First-principles data

[optB86b-vdW] Ta2AsP [Imm2], (100) surface, 10.1 Å film: WF = 4.88 eV
[DFT-PBE] (11-20) δ-WN surface, 5.7-Å-thick slab: WF = 4.46 eV; vs observed: WN (phase not stated): work function = 5 eV